DFT results

Q: What does r2SCAN+U give for CuNi2PtO5 (P-1)?
A: The mean atomic volume is 10.6 A^3/atom.

Q: What does DFT-r2SCAN give for Lu1 Ni2 O4 (Fd-3m)?
A: The mean atomic volume is 11.2 A^3/atom.

Q: What does DFT-r2SCAN give for Ga1 In1 O1 (P2₁/c)?
A: The mean atomic volume is 19.2 A^3/atom.

Q: What does DFT-r2SCAN give for Co2IrB (Cmcm)?
A: The mean atomic volume is 10.3 A^3/atom.